First-principles data

PdBiAgF6 in P42nm, no. 102
functional: r2SCAN
hole mass (in the ab plane): 16 m_e
hole mass (along c): 5.5 m_e

CdZnO2 in P-4m2
functional: r2SCAN
electrons per atom (filled shells, Cd 4d): 9.9
band centre from the valence band top (filled shells, Cd 4d): -6.86 eV
electrons per atom (filled shells, Zn 3d): 9.9
band centre from the valence band top (filled shells, Zn 3d): -4.51 eV
electrons per atom (filled shells, O 2p): 5.4
band centre from the valence band top (filled shells, O 2p): -2.52 eV

AgCuO2 in C2
functional: r2SCAN+U
formation energy: -0.49 eV per atom

In4PtRhLa2 in Amm2, no. 38
functional: r2SCAN
states at the Fermi level per eV per atom of its element (La 5d): 0.83
states at the Fermi level per eV per atom of its element (La 4f): 0.076
states at the Fermi level per eV per atom of its element (Rh 4d): 0.30
states at the Fermi level per eV per atom of its element (Pt 5d): 0.14
states at the Fermi level per eV per atom of its element (In 5s): 0.061
states at the Fermi level per eV per atom of its element (In 5p): 0.39

δ-In3Cu7
functional: r2SCAN
unscreened plasma energy of free electrons: 4.96 eV
least unscreened plasma energy over polarisations: 4.42 eV
lowest plasmon: 12.60 eV
plasmonic quality −ε1/ε2 at 633 nm: 0.44
sunlight absorbed by an opaque piece: 28 %
daylight through a 10 nm film: 17 %

PuRbSiS4 in P-1, no. 2
functional: r2SCAN+rVV10
nearest neighbours (Si–S): 2.10 Å
nearest neighbours (Pu–S): 2.82 Å
nearest neighbours (Rb–S): 3.30 Å

C49H26 in P1, no. 1
functional: r2SCAN+rVV10
electrons per atom (filled shells, C 2p): 3.1
band centre from the valence band top (filled shells, C 2p): -5.85 eV
electrons per atom (filled shells, H 1s): 0.7
band centre from the valence band top (filled shells, H 1s): -6.35 eV

Zn4V3 in P63/m, no. 176
functional: r2SCAN
formation energy: -0.02 eV per atom

RbSeF6 in R-3m, no. 166
functional: r2SCAN
volume: 16.1 Å³ per atom

C6H15Cl2N in P-1, no. 2
functional: r2SCAN+rVV10
nearest neighbours (H–N): 1.06 Å
nearest neighbours (C–H): 1.09 Å
nearest neighbours (C–Cl): 1.80 Å
nearest neighbours (H–Cl): 2.01 Å

Sr5Al9 in R-3m
functional: r2SCAN
interband ε2 (3 eV): 14
interband ε2 (5 eV): 4.6

WFeMg2O6 in P1, no. 1
functional: r2SCAN+U
remark: Some of its fitted couplings may be false, so none of these values can be relied on
mean spins with what they induce (Fe): 4 μB

Mo3V6Ti in P21/m, no. 11
functional: r2SCAN
formation energy: -0.07 eV per atom

Al2Pd2Ce in P4/nmm, no. 129
functional: r2SCAN
states at the Fermi level per eV per atom of its element (Ce 5d): 0.95
states at the Fermi level per eV per atom of its element (Ce 4f): 0.64
states at the Fermi level per eV per atom of its element (Pd 4d): 0.21
states at the Fermi level per eV per atom of its element (Al 3p): 0.64

FeY2Ge2 in C2/m, no. 12
functional: r2SCAN
net magnetic moment: 0.00 μB per atom

ordered Hg0.75Cd0.25Te in P-43m, no. 215
functional: r2SCAN+rVV10
field gradient Vzz (Cd): 0.00 ×10²¹ V/m²
field gradient Vzz (Te): -8.04 ×10²¹ V/m²
field gradient's asymmetry (Te): 0.00

ordered Mo2Sn0.5Ge0.5C in P-6m2, no. 187
functional: r2SCAN
interband ε2 (3 eV): 12
interband ε2 (5 eV): 15

C10H14O3 in P21, no. 4
functional: r2SCAN+rVV10
mean Bader basin volume (C): 7.9 Å³
mean Bader basin volume (H): 6.3 Å³
mean Bader basin volume (O): 15.5 Å³

MoV2TaO6 in R3, no. 146
functional: r2SCAN+U
mean Bader charge (Ta): 2.92 e
mean Bader charge (V): 1.58 e
mean Bader charge (Mo): 1.92 e
mean Bader charge (O): -1.33 e

CrRh4CuIn2 in P4/mmm
functional: r2SCAN
field gradient Vzz (Cr): 0.14 ×10²¹ V/m²
field gradient's asymmetry (Cr): 0.76
quadrupole coupling size (Cr): 0.508 MHz
highest NQR line (Cr): 0.277 MHz
field gradient Vzz (Rh): -2.91 ×10²¹ V/m²
field gradient's asymmetry (Rh): 0.99

CrBiTeO6 in P-31c, no. 163
functional: r2SCAN+U
electrons per atom (filled shells, Bi 6s): 1.9
band centre from the valence band top (filled shells, Bi 6s): -8.50 eV
electrons per atom (filled shells, Bi 6p): 1.2
band centre from the valence band top (filled shells, Bi 6p): -4.63 eV
electrons per atom (filled shells, Cr 3d): 4.1
band centre from the valence band top (filled shells, Cr 3d): -2.04 eV

SnAl2Au6 in C2/m, no. 12
functional: r2SCAN
states at the Fermi level per eV per atom of its element (Au 5d): 0.081
states at the Fermi level per eV per atom of its element (Al 3p): 0.35
states at the Fermi level per eV per atom of its element (Sn 5s): 0.086
states at the Fermi level per eV per atom of its element (Sn 5p): 0.49

KHgF in P4/nmm
functional: r2SCAN+rVV10
distance to the next valence band: 0.00 eV

V6InGa in Pm-3
functional: r2SCAN
formation energy: -0.10 eV per atom